Simulation summary

[DFT (r2SCAN)] hexagonal Hf9Mo4As (space group P6_3/mmc, #194): shortest Mo–Mo bond length = 2.71 Å, NN Hf–As separation = 2.72 Å, NN Hf–Mo separation = 2.85 Å
[r²SCAN+U] orthorhombic FeP4O12 (space group Pnma, #62): NN P–O separation = 1.49 Å, NN Fe–O separation = 2.00 Å
[DFT (r2SCAN)] tetragonal V5Zn2 (space group I4/mmm, #139): shortest V–V bond length = 2.55 Å, shortest Zn–Zn bond length = 2.62 Å
[DFT (r2SCAN)] tetragonal CaMgAu6 (space group P4/mmm, #123): shortest Au–Au bond length = 2.89 Å, NN Mg–Au separation = 2.89 Å, NN Ca–Au separation = 2.98 Å
[r²SCAN+rVV10] C6H8KNO4 (space group C2/c): NN C–H separation = 1.08 Å, NN C–O separation = 1.23 Å, NN O–N separation = 1.27 Å, shortest C–C bond length = 1.33 Å, NN C–N separation = 1.36 Å, NN K–O separation = 2.69 Å
[r²SCAN+rVV10] monoclinic C15H10BrNO2 (space group Cc, #9): NN C–H separation = 1.08 Å, NN C–O separation = 1.21 Å, shortest C–C bond length = 1.35 Å, NN C–N separation = 1.37 Å, NN C–Br separation = 1.85 Å
[DFT (r2SCAN)] hexagonal Ta2MnFe3 (space group P6_3/mmc, #194): shortest Fe–Fe bond length = 2.37 Å, NN Mn–Fe separation = 2.45 Å, NN Ta–Fe separation = 2.84 Å
[DFT (r2SCAN)] V4GaAl (space group P4/mmm): shortest V–V bond length = 2.54 Å, NN V–Ga separation = 2.68 Å, NN V–Al separation = 2.71 Å